Simulation summary

reaction Ni(tmeda)* → Ni(CH3N(CH3)CH2CHN(CH3)CH3)* + H* on Ni(111), tmeda: tetramethylethylenediamine
functional: harmonic transition-state theory on RPBE//rev-vdW-DF2
remark: the barrier may be too low, as DFT didn't follow the whole path
base-10 logarithm of the forward reaction rate constant in s⁻¹ at 200 °C: 0.9
base-10 logarithm of the forward reaction rate constant in s⁻¹ at 300 °C: 3.2
base-10 logarithm of the forward reaction rate constant in s⁻¹ at 400 °C: 4.8
300 °C reverse rate constant per site at unit coverages, log10(k/s⁻¹): 5.4

elementary step SiCl4* + * → SiCl3* + Cl* on Mo(321)
functional: harmonic transition-state theory on RPBE//rev-vdW-DF2
remark: further bonds break past the saddle; the reactant is unbound in this method, so this means little
base-10 logarithm of the forward reaction rate constant in s⁻¹ at 200 °C: 11.8
base-10 logarithm of the forward reaction rate constant in s⁻¹ at 300 °C: 12.0
base-10 logarithm of the forward reaction rate constant in s⁻¹ at 400 °C: 12.2

*SiBr2I → *SiBrI + *Br on t-WSi2(112) (tetragonal phase, Si-terminated)
functional: harmonic transition-state theory on RPBE//rev-vdW-DF2
remark: the saddle is mainly another motion than the bond's breaking
base-10 logarithm of the forward reaction rate constant in s⁻¹ at 200 °C: 8.0
base-10 logarithm of the forward reaction rate constant in s⁻¹ at 300 °C: 8.7
base-10 logarithm of the forward reaction rate constant in s⁻¹ at 400 °C: 9.2
300 °C reverse rate constant per site at unit coverages, log10(k/s⁻¹): 5.4

reaction CN* → C* + N* on Si-terminated tetragonal MoSi2(112)
functional: harmonic transition-state theory on optB88-vdW//rev-vdW-DF2
remark: the same calculation in rev-vdW-DF2 missed its lab check on barriers; the surface itself rearranges; a much lower path may exist
base-10 logarithm of the forward reaction rate constant in s⁻¹ at 200 °C: -8.0
base-10 logarithm of the forward reaction rate constant in s⁻¹ at 300 °C: -4.6
base-10 logarithm of the forward reaction rate constant in s⁻¹ at 400 °C: -2.3
300 °C reverse rate constant per site at unit coverages, log10(k/s⁻¹): -4.2

TiSi2(131) surface step CH2NH2(ad) → CH2NH(ad) + H(ad) (Strukturbericht C54, Si/Ti-terminated, cell edges a < b < c)
functional: harmonic transition-state theory on rev-vdW-DF2
remark: this method missed its lab check on barriers
base-10 logarithm of the forward reaction rate constant in s⁻¹ at 200 °C: 4.8
base-10 logarithm of the forward reaction rate constant in s⁻¹ at 300 °C: 6.2
base-10 logarithm of the forward reaction rate constant in s⁻¹ at 400 °C: 7.2
300 °C reverse rate constant per site at unit coverages, log10(k/s⁻¹): 4.5

reaction Ru(acac)* → Ru* + acac* on Ru(0001), acac: acetylacetonate
functional: harmonic transition-state theory on r²SCAN+rVV10//rev-vdW-DF2
remark: the same calculation in rev-vdW-DF2 missed its lab check on barriers
base-10 logarithm of the forward reaction rate constant in s⁻¹ at 200 °C: 7.4
base-10 logarithm of the forward reaction rate constant in s⁻¹ at 300 °C: 8.2
base-10 logarithm of the forward reaction rate constant in s⁻¹ at 400 °C: 8.8
300 °C reverse rate constant per site at unit coverages, log10(k/s⁻¹): 7.3

SiCl2CH2CHCH2* → CH2CHCH2* + SiCl2* on Ni/Si-terminated NiSi(111)
functional: harmonic transition-state theory on r²SCAN+rVV10//rev-vdW-DF2
remark: the same calculation in rev-vdW-DF2 missed its lab check on barriers; the saddle has no imaginary mode on a rigid slab
base-10 logarithm of the forward reaction rate constant in s⁻¹ at 200 °C: -1.5
base-10 logarithm of the forward reaction rate constant in s⁻¹ at 300 °C: 1.0
base-10 logarithm of the forward reaction rate constant in s⁻¹ at 400 °C: 2.8
300 °C reverse rate constant per site at unit coverages, log10(k/s⁻¹): -3.7

the reaction CH3CCHCCH3* → CH3CCHCCH2* + H* on Al/Ni-terminated NiAl(110)
functional: harmonic transition-state theory on r²SCAN+rVV10//rev-vdW-DF2
remark: the same calculation in rev-vdW-DF2 missed its lab check on barriers
base-10 logarithm of the forward reaction rate constant in s⁻¹ at 200 °C: 8.7
base-10 logarithm of the forward reaction rate constant in s⁻¹ at 300 °C: 9.4
base-10 logarithm of the forward reaction rate constant in s⁻¹ at 400 °C: 9.8
300 °C reverse rate constant per site at unit coverages, log10(k/s⁻¹): 7.4

Langmuir–Hinshelwood step acac(a) + NH3(a) → Hacac(a) + NH2(a) over Rh(111), Hacac: acetylacetone (enol), acac: acetylacetonate
functional: harmonic transition-state theory on rev-vdW-DF2
remark: this method missed its lab check on barriers
log10 of the forward rate coefficient in s⁻¹ per surface site at 200 °C, for unit coverages of the reactants: 2.9
log10 of the forward rate coefficient in s⁻¹ per surface site at 300 °C, for unit coverages of the reactants: 4.5
log10 of the forward rate coefficient in s⁻¹ per surface site at 400 °C, for unit coverages of the reactants: 5.6
300 °C reverse rate constant per site at unit coverages, log10(k/s⁻¹): 7.8

elementary step CH3CN* + * → CH2CN* + H* on Cu(111)
functional: harmonic transition-state theory on optB88-vdW//rev-vdW-DF2
remark: the same calculation in rev-vdW-DF2 missed its lab check on barriers
base-10 logarithm of the forward reaction rate constant in s⁻¹ at 200 °C: 0.2
base-10 logarithm of the forward reaction rate constant in s⁻¹ at 300 °C: 2.3
base-10 logarithm of the forward reaction rate constant in s⁻¹ at 400 °C: 3.8
300 °C reverse rate constant per site at unit coverages, log10(k/s⁻¹): 7.6
log10 of the reaction probability per gas-surface collision at 300 °C: -8.7

surface reaction NH2N_ads → NHN_ads + H_ads on HfN(100), Hf/N termination
functional: harmonic transition-state theory on RPBE//rev-vdW-DF2
remark: the program warned about an electronic state
base-10 logarithm of the forward reaction rate constant in s⁻¹ at 200 °C: 6.5
base-10 logarithm of the forward reaction rate constant in s⁻¹ at 300 °C: 7.7
base-10 logarithm of the forward reaction rate constant in s⁻¹ at 400 °C: 8.6
300 °C reverse rate constant per site at unit coverages, log10(k/s⁻¹): 0.0

elementary step CH2* → CH* + H* on I-covered Ir(111) with 5.8 preadsorbed I atoms per nm², in-plane cell area 1.03 nm²
functional: harmonic transition-state theory on optB88-vdW//rev-vdW-DF2
remark: the same calculation in rev-vdW-DF2 missed its lab check on clean surfaces' barriers; an adsorbed state may be short-lived; the saddle is mainly another motion than the bond's breaking
base-10 logarithm of the forward reaction rate constant in s⁻¹ at 200 °C: 11.6
base-10 logarithm of the forward reaction rate constant in s⁻¹ at 300 °C: 11.8
base-10 logarithm of the forward reaction rate constant in s⁻¹ at 400 °C: 12.0

reaction H2* → 2 H* on Si-terminated CoSi2(111) precovered with 8.1 Cl per nm², in-plane cell area 1.12 nm²
functional: harmonic transition-state theory on r²SCAN+rVV10//rev-vdW-DF2
remark: the same calculation in rev-vdW-DF2 missed its lab check on clean surfaces' barriers; the surface itself rearranges; DFT didn't follow the whole path
base-10 logarithm of the forward reaction rate constant in s⁻¹ at 200 °C: -0.9
base-10 logarithm of the forward reaction rate constant in s⁻¹ at 300 °C: 1.1
base-10 logarithm of the forward reaction rate constant in s⁻¹ at 400 °C: 2.4
300 °C reverse rate constant per site at unit coverages, log10(k/s⁻¹): -1.6
log₁₀ of the reaction probability per gas-surface collision at 300 °C, without blocking by the layer: -10.7

surface reaction CCO_ads → CO_ads + C_ads over Pt(111)
functional: harmonic transition-state theory on r²SCAN+rVV10//rev-vdW-DF2
remark: the same calculation in rev-vdW-DF2 missed its lab check on barriers
base-10 logarithm of the forward reaction rate constant in s⁻¹ at 200 °C: 5.3
base-10 logarithm of the forward reaction rate constant in s⁻¹ at 300 °C: 6.6
base-10 logarithm of the forward reaction rate constant in s⁻¹ at 400 °C: 7.6
300 °C reverse rate constant per site at unit coverages, log10(k/s⁻¹): -0.6

surface reaction CH3N(C)CH2(ads) + O(ads) → CH3N(C)CH(ads) + OH(ads) on W(110)
functional: harmonic transition-state theory on optB88-vdW//rev-vdW-DF2
remark: the same calculation in rev-vdW-DF2 missed its lab check on barriers
log10 of the forward rate coefficient in s⁻¹ per surface site at 200 °C, for unit coverages of the reactants: -2.9
log10 of the forward rate coefficient in s⁻¹ per surface site at 300 °C, for unit coverages of the reactants: -0.1
log10 of the forward rate coefficient in s⁻¹ per surface site at 400 °C, for unit coverages of the reactants: 1.9
300 °C reverse rate constant per site at unit coverages, log10(k/s⁻¹): 7.5

reaction acac* → CH3CCHC(CH3)O* + O* on Al-terminated θ-CuAl2(001), acac: acetylacetonate
functional: harmonic transition-state theory on optB88-vdW//rev-vdW-DF2
remark: the same calculation in rev-vdW-DF2 missed its lab check on barriers; the surface itself rearranges
base-10 logarithm of the forward reaction rate constant in s⁻¹ at 200 °C: 12.2
base-10 logarithm of the forward reaction rate constant in s⁻¹ at 300 °C: 12.4
base-10 logarithm of the forward reaction rate constant in s⁻¹ at 400 °C: 12.6

the reaction AlCl3F* → AlCl2F* + Cl* on Al-terminated Al3Ta(110)
functional: harmonic transition-state theory on rev-vdW-DF2
remark: this method missed its lab check on barriers
base-10 logarithm of the forward reaction rate constant in s⁻¹ at 200 °C: 12.3
base-10 logarithm of the forward reaction rate constant in s⁻¹ at 300 °C: 12.3
base-10 logarithm of the forward reaction rate constant in s⁻¹ at 400 °C: 12.3
300 °C reverse rate constant per site at unit coverages, log10(k/s⁻¹): 10.8

surface reaction CH2N_ads → HCN_ads + H_ads on TiN(100), N/Ti termination
functional: harmonic transition-state theory on r²SCAN+rVV10//rev-vdW-DF2
remark: the same calculation in rev-vdW-DF2 missed its lab check on barriers
base-10 logarithm of the forward reaction rate constant in s⁻¹ at 200 °C: 4.1
base-10 logarithm of the forward reaction rate constant in s⁻¹ at 300 °C: 5.7
base-10 logarithm of the forward reaction rate constant in s⁻¹ at 400 °C: 6.7
300 °C reverse rate constant per site at unit coverages, log10(k/s⁻¹): 12.6

Al(N(CH3)2)2(acac)* dissociation into Al(N(CH3)2)2* and acac* on Al/Rh-terminated RhAl(110), acac: acetylacetonate
functional: harmonic transition-state theory on optB88-vdW//rev-vdW-DF2
remark: the same calculation in rev-vdW-DF2 missed its lab check on barriers; the saddle has no imaginary mode on a rigid slab; the barrier may be too low, as DFT didn't follow the whole path; a much lower path may exist
base-10 logarithm of the forward reaction rate constant in s⁻¹ at 200 °C: 0.1
base-10 logarithm of the forward reaction rate constant in s⁻¹ at 300 °C: 2.7
base-10 logarithm of the forward reaction rate constant in s⁻¹ at 400 °C: 4.5
300 °C reverse rate constant per site at unit coverages, log10(k/s⁻¹): 5.1
log10 of the reaction probability per gas-surface collision at 300 °C: -0.2

reaction Rh(CO)* → Rh* + CO* on Si-terminated MnP-type RhSi(011) (axes b < a < c)
functional: harmonic transition-state theory on RPBE//rev-vdW-DF2
base-10 logarithm of the forward reaction rate constant in s⁻¹ at 200 °C: 1.3
base-10 logarithm of the forward reaction rate constant in s⁻¹ at 300 °C: 3.3
base-10 logarithm of the forward reaction rate constant in s⁻¹ at 400 °C: 4.7
300 °C reverse rate constant per site at unit coverages, log10(k/s⁻¹): 11.8

the reaction MoOCl4* + H* → MoOCl3* + HCl* on Mo/N-terminated β-Mo2N(001)
functional: harmonic transition-state theory on r²SCAN+rVV10//rev-vdW-DF2
remark: the same calculation in rev-vdW-DF2 missed its lab check on barriers; probably too high; only an estimate, as no saddle converged
log10 of the forward rate coefficient in s⁻¹ per surface site at 200 °C, for unit coverages of the reactants: 0.6
log10 of the forward rate coefficient in s⁻¹ per surface site at 300 °C, for unit coverages of the reactants: 3.1
log10 of the forward rate coefficient in s⁻¹ per surface site at 400 °C, for unit coverages of the reactants: 4.9
300 °C reverse rate constant per site at unit coverages, log10(k/s⁻¹): 11.7